Calculated properties

Cd4HgTe5 in Imm2 | PBEsol | cell parameter a 4.606 Å | lattice constant b 23.00 Å | unit-cell edge length c 6.500 Å | crystallographic density D_x 6.211 g/cm³ | mean NN distance 2.816 Å | shortest interatomic contact 2.814 Å
ZrSc3B2C4 in Amm2, No. 38 | LAK (remark: doubtful: it includes the strain energy of another functional's geometry) | ΔE_f -0.67 eV/atom
GaAlP2 in P3m1, (11-20) surface, 7.8 Å film | PBE | VBM depth below vacuum 5.70 eV
ordered Ga2Te1.5S0.5Se in P1, No. 1 | PBE | calculated band gap 0.88 eV
FeSi-type OsSi in P213, No. 198, neutral Si on the Os site (SiOs), in the osmium-rich limit, using a cell of 32 atoms | r2SCAN (remark: doubtful: it includes the strain energy of another functional's geometry) | energy of formation 3.46 eV
Al2O3 in P3121, No. 152, (0001) face, 11.0-Å-thick slab | PBEsol | mean NN distance 1.717 Å | extent of the slab's atomic coordinates along the surface normal 9.544 Å | shortest interatomic contact 1.669 Å
ordered TaAs0.5P0.5 in Imm2, No. 44, (010) face, 6.8-Å-thick slab | PBEsol | average DOS within approximately ±0.2 eV of the Fermi level 0.539 states/eV per atom
FeCoPt2 in Pmmm, No. 47, (110) face, 4.3-Å-thick slab | BLYP | net spin moment 1.48 Bohr magnetons per atom
Co3Sn2S2 in R-3m, No. 166, Sn-site Ge (GeSn) (6-fold site), 1 out of 8 | PBEsol | cell parameter a 5.287 Å | unit-cell edge length c 12.84 Å | average bond length at the dopant site (6 nearest neighbors) 2.533 Å | change in cell volume per atom -1.267 %
Ta2Si in Ibam, No. 72, Ta-site Nb (NbTa), 25% Nb-doped, under -1% (100) epitaxial strain | PBE | average DOS within approximately ±0.4 eV of the Fermi level 0.604 states/eV per atom
MnNbP2 in P-3m1 | BLYP | net spin moment 0.48 Bohr magnetons per atom
β-GaS, free-standing 2D crystal, 3-layer slab | PBE+D3(BJ) | reciprocal of the direction-averaged inverse hole effective mass 4.881 m_0